monoclinic ZrO2 (space group P21/c), N on O's site, on the 4e site with 3 Zr + 1 O neighbours at a mean 2.21 Å by DD-RSH-CAM (remark: a charge may not be stable; this method missed its lab check on levels) => emission linewidth at 300 K for electron capture by the 0 charge state 0.69 eV
B4 ZnO, substitutional copper on the zinc site neighboring a zinc-site vacancy, charge -2, spin 1/2, about Cs symmetry, nucleus: O with 1 Cu at 1.82 Å and 2 Zn at 1.88 Å, 1.82 Å from the atom with the most spin by HSE06 hybrid DFT => isotropic ¹⁷O hyperfine constant A_iso -23.5 MHz, b(¹⁷O) in A∥ = a + 2b -19.3 MHz, ¹⁷O quadrupole coupling constant 4.21 MHz, electric field gradient asymmetry parameter 0.27, spin density integrated over the atom's Voronoi cell 0.112 electrons, site-projected net spin of s character (PAW sphere) 0.003 electrons